First-principles data

Calculations on CoGa2O4 (No. 74) with r²SCAN+U yield a ΔE to next VB (same spin) of 0.00 eV.
Calculations on Ni2Rh7Ir2 (No. 2) with DFT-r2SCAN (remark: metallic, and in good metals electrons carry most of the heat) yield a Pugh ratio (K/G) of 1.86, a longitudinal sound velocity vL of 5.85 km s⁻¹, a shear wave velocity of 3.27 km s⁻¹, a Debye velocity of 3.64 km s⁻¹, a θD of 457 K and a lower limit of lattice thermal conductivity of 1.2 W/m·K.